First-principles data

compound, space group, functional, remark, result
GaCrMoO6, P42nm, r2SCAN+U and HSE06, signs depend on the cell's orientation, piezoelectric strain coefficient d15 -4.7 pC/N; piezoelectric strain coefficient d31 -0.8 pC/N; piezoelectric strain coefficient d33 0.4 pC/N
Sr3MoO6, C2/m, r²SCAN, without LO-TO splitting, highest phonon wavenumber at q = 0 (without LO–TO splitting) 779 cm-1